Simulation summary

compound, symmetry, system, method, volume [Å³/atom]
CoRuAl, I4mm, -, revTPSS, 12
Li2HgSiSe4, I-42m, -, r²SCAN0, 24
W5AlTa4, "P4/mmm, No. 123", -2.4% biaxial strain in the (100) plane, HSE06, 16
GaAsS4, "I-4, No. 82", -, PBEsol, 23
C6H9GaF3NO, "P21/c, No. 14", -, rVV10, 10
AlGa2NP2, "P3m1, No. 156", -, r2SCAN, 17
Na2HgSnS2Te2, Fmm2, +1.5% uniaxial strain along [001], PET-MAD-S 1.6 (machine-learned potential), 33
CuHfSiAs, "P4/nmm, No. 129", -, SOGGA, 15
BeSiSb2, "Aem2, No. 39", -, TM, 24
Al12Y, "Fm-3m, No. 225", -, r2SCAN, 25
La2Pd2Cd, P4/mbm, -, MACE-MPA-0 (machine-learned potential), 25
Hg3ZnS2Se2, Cmm2, -3% uniaxial strain along [100], mBEEF, 26